DFT results

According to HSE06 on r²SCAN geometries, an In atom (bonded to 6 O; 2.59 Å from the defect) at interstitial H (charge -1; as a hydroxyl; nearest metals Zn at 2.4 Å, Ga at 2.5 Å, In at 2.6 Å, In at 2.7 Å and In at 2.8 Å) in amorphous In-Ga-Zn oxide (In:Ga:Zn = 5:1:3) (remark: such values missed their lab check, which had only other elements; a learned potential made the glass; metals trap two of the electrons, and in HSE06 such forms are almost never as stable as charge +1) has a ¹¹⁵In quadrupolar coupling constant C_Q of 197 MHz.